Fe3Ni in P4/mmm by r²SCAN -> avg. Bader vol. (Fe) 11.6 Å³, avg. Bader vol. (Ni) 11.6 Å³